Calculated properties

Formula	Symmetry	Theory	Remark	Result	measured
Ba8CuIn2	C2/m	r²SCAN	-	product of resistivity and electron mean free path along the least favourable axis 126 ×10⁻¹⁶ Ω m²	-
Y6SnTe3S2	C2/m	r²SCAN+rVV10	-	interband ε2 at 0.5 eV 22; interband ε2 at 0.75 eV 13; interband ε2 at 1 eV 7.3; interband ε2 at 1.25 eV 11; interband ε2 at 1.5 eV 11; interband ε2 at 2 eV 8.0	-
CsCdBr3	P6_3/mmc	r²SCAN+rVV10 shifted to the HSE06 gap	-	long-wavelength refractive index 1.86; clamped-ion dielectric permittivity ε(∞) 3.46; refractive index n (λ = 589 nm) 1.90; static electronic birefringence 0.007; optical anisotropy Δn (589 nm) 0.005; Abbe value 28	refractive index = 1.76 (hexagonal, at 1000 nm)
ZnInGaTeSe3	P1	r²SCAN+rVV10	-	ΔE(VB1–VB2) 0.10 eV	-
ScPtZn4	P6/mmm	r²SCAN	-	CIELAB lightness 80; CIE 1976 a* coordinate 2; yellowness (b*) 13; chroma C* 14	-
Ti2FeNiSb2	R3m	r²SCAN	-	formation energy from the elements -0.6 eV/atom	-
Sr2Au3P	Fmmm	r²SCAN	-	unscreened free-carrier plasma energy ħω_p 3.22 eV; lowest bare plasma energy over all polarisations 1.27 eV; lowest bulk plasmon energy 9.56 eV; localized surface plasmon resonance quality factor −ε1/ε2 at 633 nm 0.07; αs (opaque sample) 51 %; daylight transmittance of a 10 nm film 37 %	-
BiGaSbO6	P-31c	r²SCAN	-	ωp 2.65 eV; r.m.s. Fermi speed 3.76 ×10⁵ m/s; resistivity–mean free path product (ρλ) 27.9 ×10⁻¹⁶ Ω m²; minimum plasma frequency 2.40 eV; maximum Drude plasma frequency 3.10 eV; resistivity × MFP along the best axis 21.5 ×10⁻¹⁶ Ω m²	-
Ti4Ta2NbMo2	P-1	r²SCAN	-	abs(CQ) for Nb 40.3 MHz; highest nuclear quadrupole resonance frequency of niobium 6.60 MHz; molybdenum electric field gradient (Vzz) -3.86 ×10²¹ V/m²; ηQ(Mo) 0.09; abs(CQ) for Mo 2.06 MHz; highest nuclear quadrupole resonance frequency of molybdenum 0.616 MHz	-
La2Ag2Ti3O10	I4/mmm	HSE06	-	calculated VBM–CBM gap 3.4 eV	-
La2CoRu	P21/m	r²SCAN	metallic, and in good metals electrons carry most of the heat	B/G 3.36; longitudinal sound velocity 2.92 km s⁻¹; shear sound velocity 1.35 km s⁻¹; mean acoustic wave velocity 1.52 km s⁻¹; Debye temperature 155 K; glass limit of κ_lat 0.37 W/(m K)	-
K2ZnGeTe4	I-42m	r²SCAN+rVV10	-	energy above the ground-state hull 0.0 meV atom⁻¹; cohesive energy 2.92 eV/atom; calculated density 4.81 g/cm^3; formation energy with SOC -0.712 eV/atom	-